DFT results

We ran rev-vdW-DF2 on the elementary step Al(CH2CHCH2)Cl* → AlCl* + CH2CHCH2* on RhAl(110) with mixed Al/Rh termination and found that its Al-C distance in the transition state (breaking bond) is 2.85 Å, its magnitude of the transition state's imaginary frequency (rigid slab) is 95 cm-1, its net Bader charge on the adsorbate in the transition state is 0.26 e and its zero-point correction to the forward barrier is -0.01 eV.
We ran rev-vdW-DF2 on the reaction Al(MeCp)(CH3)2* → Al(CH3)2* + (MeCp)* on Al/Sc-terminated Al3Sc(111) and found that its Al-C distance in the transition state (breaking bond) is 3.22 Å, its magnitude of the transition state's imaginary frequency (rigid slab) is 31 cm-1, its net Bader charge on the adsorbate in the transition state is -0.77 e and its zero-point correction to the forward barrier is 0.00 eV.
When the reaction Al(C2H5)F2* → AlF2* + C2H5* on Al/Ni-terminated NiAl(110) is calculated with rev-vdW-DF2, the Al-C distance in the transition state (breaking bond) is 2.80 Å, the magnitude of the transition state's imaginary frequency (rigid slab) is 87 cm-1, the net Bader charge on the adsorbate in the transition state is -0.35 e and the zero-point correction to the forward barrier is -0.03 eV.
When the elementary step Al(CH3)F* → AlF* + CH3* on IrAl(110) with mixed Al/Ir termination is calculated with rev-vdW-DF2, the Al-C distance in the transition state (breaking bond) is 2.88 Å, the magnitude of the transition state's imaginary frequency (rigid slab) is 57 cm-1, the net Bader charge on the adsorbate in the transition state is 0.75 e and the zero-point correction to the forward barrier is -0.01 eV.
When the elementary step Al(CH3)Cl2* → AlCl2* + CH3* on θ-CuAl2(001) with Al termination is calculated with rev-vdW-DF2, the Al-C distance in the transition state (breaking bond) is 2.71 Å, the magnitude of the transition state's imaginary frequency (rigid slab) is 109 cm-1, the net Bader charge on the adsorbate in the transition state is -0.75 e and the zero-point correction to the forward barrier is -0.01 eV.
We ran rev-vdW-DF2 on the elementary step Al(CH3)3* → Al(CH3)2* + CH3* on Al-terminated γ-phase TiAl(110) and found that its Al-C distance in the transition state (breaking bond) is 2.45 Å, its magnitude of the transition state's imaginary frequency (rigid slab) is 5 cm-1, its net Bader charge on the adsorbate in the transition state is -1.10 e and its zero-point correction to the forward barrier is 0.01 eV.
We ran rev-vdW-DF2 on the reaction Al(N(CH3)2)2(Cp)* → Al(N(CH3)2)2* + (Cp)* on Al-terminated Al3Ti(110) (remark: the barrier may be too low, as DFT didn't follow the whole path) and found that its Al-C distance in the transition state (breaking bond) is 2.60 Å, its magnitude of the transition state's imaginary frequency (rigid slab) is 70 cm-1, its net Bader charge on the adsorbate in the transition state is -1.29 e and its zero-point correction to the forward barrier is -0.05 eV.
We ran rev-vdW-DF2 on the dissociation step *Al(CH3)Cl2 → *AlCl2 + *CH3 on the (211) facet of Rh and found that its Al-C distance in the transition state (breaking bond) is 2.66 Å, its magnitude of the transition state's imaginary frequency (rigid slab) is 99 cm-1, its net Bader charge on the adsorbate in the transition state is 0.57 e and its zero-point correction to the forward barrier is -0.03 eV.
We ran rev-vdW-DF2 on the reaction Al(N(CH3)2)(CH3)2* → Al(N(CH3)2)(CH3)* + CH3* on Mo(111) (remark: the saddle has no imaginary mode on a rigid slab) and found that its Al-C distance in the transition state (breaking bond) is 2.67 Å, its net Bader charge on the adsorbate in the transition state is -0.38 e and its zero-point correction to the forward barrier is -0.03 eV.
When the elementary step Al(CH3)I* + * → AlI* + CH3* on Al-terminated Al3Ta(110) is calculated with rev-vdW-DF2 (remark: the saddle has no imaginary mode on a rigid slab; the surface itself rearranges), the Al-C distance in the transition state (breaking bond) is 3.81 Å and the zero-point correction to the forward barrier is -0.03 eV.
When the reaction Al(CH3CH(CH2)CH3)* → Al* + CH3CH(CH2)CH3* on Al/Co-terminated CoAl(110) is calculated with rev-vdW-DF2, the Al-C distance in the transition state (breaking bond) is 2.51 Å, the magnitude of the transition state's imaginary frequency (rigid slab) is 80 cm-1, the net Bader charge on the adsorbate in the transition state is 0.50 e and the zero-point correction to the forward barrier is -0.06 eV.